- freestanding (001)-oriented rutile TiO2 (P42/mnm) film 10 cation layers thick, 2×2 cell, with 2 NH3 taken up on each face per 84 Å² cell: one-shot HSE06 on r²SCAN+rVV10 orbitals and geometries (remark: not checked against measurements; these methods wrongly put other TiO2 phases below rutile) energy relative to the bulk rutile (P42/mnm) phase and free NH3 at 0 K 231.4 meV per cation